[r2SCAN meta-GGA] Ru4Ta5O18 (P42/mnm): shear elastic modulus = 103 GPa, elastic modulus (E) = 274 GPa
[r2SCAN+rVV10] CsB2C4N (C2/c): atomic volume = 14.6 A^3/atom
[DFT (PBEsol)] Heusler ScPt2Al: bulk modulus B = 172 GPa
[r2SCAN meta-GGA] NbSe (P-43m): total magnetic moment per atom = 0.00 μB per atom
[the study of a defect (r2SCAN, against HSE06's band edges)] Mg2Hf5O12 (P1), oxygen vacancy: E_f(V_O) at EF = E_VBM + Eg/2 in the O-poor limit = -0.92 eV
[r2SCAN+rVV10] Na3Cd2TaO6 (C2/m): total magnetic moment per atom = 0.00 μB per atom
[r2SCAN meta-GGA] Ce7Y2Pt2Pa2O24 (Immm): bulk modulus B = 196 GPa
[r2SCAN meta-GGA] Zn3AsTe2 (Cmc21): calculated band-gap energy = 0.00 eV
[r2SCAN meta-GGA] Al2O3 (P21/c): ΔEf = -3.27 eV per atom; vs observed: Al2O3 (α, R-3c): formation enthalpy -1675.7 kJ/mol, or -3.4735 eV/atom
[r2SCAN meta-GGA] orthorhombic CaMnO3, (121)-oriented surface: VBM depth below vacuum = 6.36 eV
[r2SCAN meta-GGA] LiCu5Mg3Zn4Al4Se16 (P1): r2SCAN-calculated ε_inf = 6.34
[HSE06 hybrid DFT] Gd8AgGa7O24 (P-1): calculated band-gap energy = 1.76 eV